DFT results

TaWGe (#157), Mo_{Ta}, 1 of 9 replaced | r2SCAN | lattice constant a 7.052 Å | lattice constant c 3.318 Å | mean distance from the doped site to its 13 nearest neighbours 2.912 Å | change in volume per atom -0.431 %
Sn3Ge4 (#1), Mn_{Sn} (site 2 of 6), 1 of 12 replaced | r2SCAN | lattice constant a 4.172 Å | lattice constant b 9.767 Å | lattice constant c 10.42 Å | mean distance from the doped site to its 4 nearest neighbours 2.607 Å | change in volume per atom -1.811 %
ZrTiSe4 (P2/m), Nb substituting for Zr, 1 in 4 | r²SCAN+D3(BJ) | lattice constant a 6.098 Å | lattice constant b 3.629 Å | lattice constant c 6.285 Å | mean distance from the doped site to its 6 nearest neighbours 2.593 Å | change in volume per atom -2.095 %
Sn3Si3CGe5 (#8), As_{Ge} (site 1 of 5), 1 of 15 replaced | r2SCAN | lattice constant a 13.19 Å | lattice constant b 4.015 Å | lattice constant c 11.29 Å | mean distance from the doped site to its 4 nearest neighbours 2.570 Å | change in volume per atom 0.184 %
zinc-blende HgS, Ti_{Hg}, 1 of 27 replaced | r2SCAN | lattice constant a 5.930 Å | mean distance from the doped site to its 4 nearest neighbours 2.345 Å | change in volume per atom 0.027 %
SrInAlTe4 (#125) | HSE06 | lattice constant a 8.405 Å | lattice constant c 7.036 Å | density 4.943 g/cm³ | mean distance to the nearest neighbour 2.786 Å | shortest distance between two atoms 2.638 Å
Ca2MgPd2 (#71) | r2SCAN | lattice constant a 4.313 Å | lattice constant b 5.905 Å | lattice constant c 8.914 Å | density 4.642 g/cm³ | mean distance to the nearest neighbour 2.839 Å | shortest distance between two atoms 2.664 Å
Ba2CaAl2P4 (#12), Sr_{Ba}, doped with 25% strontium | HSE06 | lattice constant a 15.59 Å | lattice constant b 4.004 Å | lattice constant c 7.549 Å | mean distance from the doped site to its 14 nearest neighbours 3.564 Å | change in volume per atom -1.523 %
NbFe2 (#227), Zn_{Fe}, 1 of 16 replaced | PBEsol | lattice constant a 6.716 Å | mean distance from the doped site to its 6 nearest neighbours 2.419 Å | change in volume per atom 1.257 %
Hf3TiPd2 (#99) | r2SCAN | lattice constant a 3.235 Å | lattice constant c 10.58 Å | density 11.94 g/cm³ | mean distance to the nearest neighbour 2.829 Å | shortest distance between two atoms 2.753 Å
BaRh2GaAs (I4mm), Pb substituting for As, 1 in 5 | r2SCAN | lattice constant a 4.258 Å | lattice constant c 11.98 Å | mean distance from the doped site to its 4 nearest neighbours 2.667 Å | change in volume per atom 1.656 %
VPd4Ni3Ge4 (P-4m2) | r2SCAN | lattice constant a 3.606 Å | lattice constant c 12.90 Å